{"compound": "β-ZrF4(100)", "system": "ligand transfer F* + AlCl(CH3)2 → Cl* + AlF(CH3)2, which hands Cl to a top Zr atom (originally bonded to 6 F), 1.54 nm² cell", "method": "HSE06-D3(BJ)//r²SCAN+rVV10", "remark": "not checked against measurements", "energy of the most strongly bound state found (relative to the separated reactants) [eV]": -1.84, "reaction energy (from the most strongly bound state found to the separated products) [eV]": 1.87}
{"compound": "sixfold-coordinated site on ScF3(100)", "system": "ligand transfer F* + HCl → Cl* + HF, which hands Cl to a top Sc atom (originally bonded to 6 F), 1.62 nm² surface cell", "method": "ωB97M-V//r²SCAN+rVV10", "remark": "not checked against measurements", "energy of the most strongly bound state found (relative to the separated reactants) [eV]": -1.18, "reaction energy (from the most strongly bound state found to the separated products) [eV]": 1.33}